{"formula": "SnPdMg", "sg": "No. 166", "xc": "r2SCAN", "ρ [g/cm^3]": 6.72, "energy above the convex hull of competing phases [meV/atom]": 13, "crystal binding energy relative to isolated atoms [eV per atom]": 3.55, "density of states at the Fermi energy [per eV per atom]": 0.30}
{"formula": "ScTi2B4C", "sg": "R-3m", "xc": "r2SCAN", "bulk modulus B_0 [GPa]": 232}
{"formula": "HgAgBa4GeAs", "sg": "No. 123", "xc": "r2SCAN+rVV10", "ρ [g/cm^3]": 6.41, "energy above the convex hull of competing phases [meV/atom]": 54, "crystal binding energy relative to isolated atoms [eV per atom]": 3.25, "density of states at the Fermi energy [per eV per atom]": 0.05}
{"formula": "In4CoCu11S16", "sg": "No. 115", "case": "wavelength: 555, thickness: 200", "xc": "r2SCAN+rVV10", "CIE b*": -10, "chroma √(a*² + b*²)": 11, "solar absorptance α_s (flat surface) [%]": 61, "visible light transmittance of a film 200 nm thick [%]": 10, "width of the photon-energy interval showing hyperbolic behaviour [eV]": 0.00, "reflectance difference between polarizations at 555 nm [points]": 2}
{"formula": "InLaBa3P4", "sg": "No. 218", "case": "temperature: 300", "xc": "r2SCAN", "r2SCAN BTE lattice thermal conductivity along c at 300 K [W m-1 K-1]": 0.59}
{"formula": "VSc23O32", "sg": "No. 123", "xc": "r2SCAN", "ρ [g/cm^3]": 4.15, "energy above the convex hull of competing phases [meV/atom]": 251, "crystal binding energy relative to isolated atoms [eV per atom]": 6.78, "density of states at the Fermi energy [per eV per atom]": 0.17}
{"formula": "YScSe3", "sg": "Pnma", "xc": "HSE06", "theoretical min. direct gap [eV]": 2.38}
{"formula": "Y2Bi2O7", "sg": "P21", "xc": "AMSET without the carriers' screening of phonons (r2SCAN's bands fitted to HSE06's, with spin-orbit coupling)", "POP share of the total hole scattering rate at 900 K (pure crystal) [%]": 78, "AMSET peak σS² along the most favorable axis divided by σS² along the least favorable axis at equal p-type doping and 900 K": 1.8, "(S²σ)_max for hole doping along the highest-PF axis (AMSET, T = 900 K) [μW/(cm K²)]": 0.3, "AMSET electrical conductivity at 900 K for a hole concentration of 10¹⁹ cm⁻³ [S/cm]": 0.00, "hole mobility at p = 10¹⁹ cm⁻³ and 900 K (AMSET) [cm²/Vs]": 0.0}